DFT results

a-Al2O3 with OH coverage of 7.2 nm⁻², surface Al atom (bonded to 4 O, and to N of the adsorbate; 1.7 Å below the adsorbate-free surface's top heavy atom) beside intact adsorbed Al(NMe2)3, at a coverage of 0.90/nm²; PBEsol ΔSCF on r2SCAN+rVV10 geometries (remark: its lab check passed, but had no case like this; one small patch, and a learned potential made the glass; the surface is metastable, as it has a lower form; at best metastable, as a reacted form is lower; a bond of the surface opens); Al 2p3/2 CLS relative to the substrate component 0.21 eV
AlN(10-10) with one NH2 on each surface Al atom and one H on each surface N atom, Al atom (in AlBr2; bonded to 2 Br, and to 3 N of the surface) of the adsorbed product of the step N-H* + AlBr3 → N-AlBr2* + HBr, at a coverage of 1.08/nm²; r2SCAN ΔSCF on r2SCAN+rVV10 geometries (remark: its lab check passed, but had no case like this; the product may have lower forms); Al 2p3/2 CLS relative to the substrate component 1.22 eV; initial-state part of BE(Al 2p3/2) − BE(substrate Al 2p3/2) 1.13 eV; final-state (screening) contribution to the Al 2p3/2 binding energy shift from the substrate line 0.09 eV